DFT results

Crystal & System & Functional & Remark & E_seg vs. substitutional solute in bulk Ru (E_seg < 0: segregation favored) [eV] \\
\hline
hcp Ru (202̄1)[12̄10] symmetric tilt grain boundary containing Pd & substitutional at the most compressed Ru site, one solute per 0.72 nm² & DFT (r2SCAN) & this method missed its lab check & -0.15 \\